At the SevenNet-0+D3(BJ) (machine-learned potential) level, LuScCu2O2Se2 (P4mm) (-4.5% strain along the [110] axis, no transverse cell relaxation) shows a strain-induced change in total energy of 20.00 meV atom⁻¹ and a σ_uniaxial (tensile > 0) of -10.21 GPa.